Computed values

V_O filled by two H in amorphous In-Ga-Zn-O, In:Ga:Zn = 3:1:2, mean over sites
functional: HISS + transition-state theory with r²SCAN prefactors
remark: a learned potential made the glass; not checked against measurements; in r2SCAN it would probably ionise first at some sites
lg(k/s⁻¹) for the lowest-barrier H jump from metal to metal at 100 °C in charge state 0: 3.2
lg(k/s⁻¹) for the lowest-barrier H jump from metal to metal at 250 °C in charge state 0: 5.9
lg(k/s⁻¹) for the lowest-barrier H jump from metal to metal at 400 °C in charge state 0: 7.3

H at an interstitial site in a-InGaZnO4, mean over sites
functional: HISS + transition-state theory with r²SCAN prefactors
remark: a learned potential made the glass; not checked against measurements; only 18 of 64 sites gave a value; in r2SCAN it would probably ionise first at some sites; a larger cell would probably lower r2SCAN's barrier at most sites
log₁₀ Γ (Γ in s⁻¹), minimum-barrier hop from metal-bonded H to hydroxyl, charge -1, T = 100 °C: -4.9
log₁₀ Γ (Γ in s⁻¹), minimum-barrier hop from metal-bonded H to hydroxyl, charge -1, T = 250 °C: 0.3
log₁₀ Γ (Γ in s⁻¹), minimum-barrier hop from metal-bonded H to hydroxyl, charge -1, T = 400 °C: 3.3

a-In-Ga-O (In:Ga = 1:1) containing an H_i defect, mean over sites
functional: DD-PBE0 + transition-state theory with r²SCAN prefactors
remark: a learned potential made the glass; not checked against measurements; only 9 of 32 sites gave a value; in r2SCAN it would probably ionise first at some sites; a larger cell would probably lower r2SCAN's barrier at some sites
log₁₀ Γ (Γ in s⁻¹), minimum-barrier hop from metal-bonded H to hydroxyl, charge -1, T = 100 °C: -1.5
log₁₀ Γ (Γ in s⁻¹), minimum-barrier hop from metal-bonded H to hydroxyl, charge -1, T = 250 °C: 2.7
log₁₀ Γ (Γ in s⁻¹), minimum-barrier hop from metal-bonded H to hydroxyl, charge -1, T = 400 °C: 5.1

a-In-Ga-O (In:Ga = 1:5) containing an H_i defect, mean over sites
functional: DD-PBE0 + transition-state theory with r²SCAN prefactors
remark: a learned potential made the glass; not checked against measurements; in r2SCAN it would probably ionise first at some sites
lg(k/s⁻¹) for the lowest-barrier H jump from metal to metal at 100 °C in charge state -1: 2.2
lg(k/s⁻¹) for the lowest-barrier H jump from metal to metal at 250 °C in charge state -1: 5.3
lg(k/s⁻¹) for the lowest-barrier H jump from metal to metal at 400 °C in charge state -1: 7.1

an interstitial H2 molecule in amorphous In-Ga-Zn oxide (In:Ga:Zn = 4:1:1), mean over sites beside voids
functional: HISS + transition-state theory with r²SCAN prefactors
remark: a learned potential made the glass; not checked against measurements
lg of the lowest-barrier H2 hop rate in s⁻¹ at 100 °C and charge 0: -0.8
lg of the lowest-barrier H2 hop rate in s⁻¹ at 250 °C and charge 0: 3.0
lg of the lowest-barrier H2 hop rate in s⁻¹ at 400 °C and charge 0: 5.0

H_O (one H on an O site) in amorphous In2O3, mean over sites
functional: DD-PBE0 + transition-state theory with r²SCAN prefactors
remark: a learned potential made the glass; not checked against measurements; in r2SCAN it would probably ionise first at most sites
lg(k/s⁻¹) for the lowest-barrier H jump from metal to metal at 100 °C in charge state +1: -10.6
lg(k/s⁻¹) for the lowest-barrier H jump from metal to metal at 250 °C in charge state +1: -3.7
lg(k/s⁻¹) for the lowest-barrier H jump from metal to metal at 400 °C in charge state +1: 0.1

V_O filled by two H in amorphous In-Ga-Zn-O, In:Ga:Zn = 1:1:4, mean over sites
functional: HISS + transition-state theory with r²SCAN prefactors
remark: a learned potential made the glass; not checked against measurements
lg(k/s⁻¹) for the lowest-barrier H jump from metal to metal at 100 °C in charge state 0: 1.6
lg(k/s⁻¹) for the lowest-barrier H jump from metal to metal at 250 °C in charge state 0: 4.8
lg(k/s⁻¹) for the lowest-barrier H jump from metal to metal at 400 °C in charge state 0: 6.5